Calculated properties

a learned potential (on structures that it relaxed and DFT didn't) run on Y2PtTl [P4/mmm], ion: Pt, by: vacancy, directions: 1 finished: diffusion barrier of platinum vacancies along the easiest route, computed with a machine-learning force field (MLFF) = 1.05 eV